Simulation summary

Formula & System & Functional & Remark & Result \\
\hline
α-cristobalite SiO$_{2}$ (101) with silanol number α$_{OH}$ = 4.9 nm⁻² (single silanols) & O atom (in C9H17N2O3Zr; bonded to C and O; accepting an H bond from O) of the adsorbed product of the step O-Zr(C5H5)(NMe2)2* + O3 → O-Zr(C5H5)(NMe2)(NMeCH2-OOOH)* (earlier: ZrCp(NMe2)3 binds at O-H and loses NMe2 as HNMe2), coverage 0.61 per nm² & r²SCAN ΔSCF on r²SCAN+rVV10 geometries & not checked against measurements; the product may have lower forms & ΔBE_initial(O 1s) vs O bonded to O in gas-phase O$_{3}$ -0.66 eV \\
m-hafnium(IV) oxide & point defect O$_\text{i}$, charge +2, atom: O with 2 O at 1.47 to 1.51 Å and 2 Hf at 2.27 to 2.60 Å, part of the defect & r²SCAN ΔSCF & such values missed their lab check & initial-state component of the O 1s XPS chemical shift, referenced to the mean of all oxygen sites in the defect-free crystal 6.15 eV \\